monoclinic indium gallium zinc oxide (InGaZnO₄) (space group P2/m), pair made of the zinc vacancy and nitrogen at the oxygen position, Ga and Zn ordered in rows, charge -2, spin 1/2, on the O site with 2 Ga and 2 Zn at a mean 2.03 Å, about Cs symmetry, nucleus: O with 1 Ga at 2.06 Å and 3 In at 2.18 to 2.20 Å, 2.79 Å from the atom with the most spin, mean of 2 alike by PBEsol on HSE06 geometries => isotropic ¹⁷O hyperfine coupling a -6.83 MHz, axial ¹⁷O hyperfine coupling b (A∥ = a + 2b) -4.89 MHz, quadrupole coupling eQVzz/h of ¹⁷O -0.70 MHz, net spin on the atom (in its Voronoi cell) 0.028 electrons
subsurface interstitial F under the stepped Mo(321) surface, 1.8 F atoms/nm², most stable site up to 2.15 Å deep by BEEF-vdW on rescaled rev-vdW-DF2 geometries (remark: the same calculation in rev-vdW-DF2 missed its lab check on pure metals; a host atom moved far off its site) => absorption energy (F taken from gaseous HF minus ½ H2, negative if exothermic) 3.58 eV, energy relative to F on the surface 5.51 eV